First-principles data

formula	space group	case	theory	remark	result
Sr₂ZrO₄	Pbam, #55	Zr-on-Sr antisite defect (Zr_{Sr})	DD-RSH-CAM	further charges may be stable	(2+/+) thermodynamic transition level above the valence band edge 5.73 eV; (2+/+) thermodynamic transition level below the conduction band edge 0.82 eV; (+/0) thermodynamic transition level above the valence band edge 5.87 eV; (+/0) thermodynamic transition level below the conduction band edge 0.68 eV
perovskite LaYO₃	-	(0 1 0) surface, top layer half a plane of LaO, then O	r2SCAN	-	La surface-atom displacement along the outward normal, referenced to the slab center 0.04 angstrom; O surface-atom displacement along the outward normal, referenced to the slab center -0.08 angstrom
AgMg₂GaS₄	I4̄2m, #121	S vacancy (V_{S})	r2SCAN with HSE06 band edges	-	full width at half maximum of the emission band at room temperature for hole capture at charge -1 0.38 eV
AgMg2InTe4	I-42m	(001) surface, ending in half a plane of Mg over 2 Te, from the bulk band edges	HSE06	-	IP 6.68 eV